Computed values

According to r2SCAN+rVV10, Hf₀.₈₂Zr₀.₁₈O₂ glass (remark: a learned potential made the glass; this method failed its lab check; its conductivities tend to be low) has an Allen-Feldman thermal conductivity at 300 K of 0.890 W/(m·K) and a thermal diffusivity α at 300 K of 0.347 mm²/s.